| compound | case | theory | remark | ΔE_pot(t = 335.4 fs) [eV] | ΔE_pot(t = 671.4 fs) [eV] |
|---|---|---|---|---|---|
| Br-terminated Si(100)-(2×1) (one Br per dimer atom) | one impact of a neutral 75 eV Ar atom, at normal incidence onto a 0 K slab, aimed 0.1 Å from the highest Si, flight line 0.77 Å from Br (2.1 Å above the top) and 0.10 Å from Si (at the top), depth below the top host atom, heights above it negative | r²SCAN molecular dynamics | the total energy wasn't well conserved; one trajectory, not a mean | 33.15 | 24.48 |